Calculated properties

* low-density a-InGaZnO4 model with ρ = 5.24 g·cm⁻³, Ga atom (with a share of the trapped electrons; neighbours O at 1.84, 1.87 and 1.99 Å; nearest metal Ga at 2.57 Å; 1.45 Å from the defect) at an O vacancy (charge 0; the missing O was bonded to 2 Ga and 1 Zn; nearest metals Ga at 1.4 Å, Ga at 1.6 Å, Zn at 2.2 Å, Ga at 3.3 Å and In at 3.3 Å): HSE06 on r2SCAN geometries (remark: such values missed their lab check; a learned potential made the glass) NQCC C_Q for Ga-71 21.6 MHz, EFG asymmetry parameter η 0.47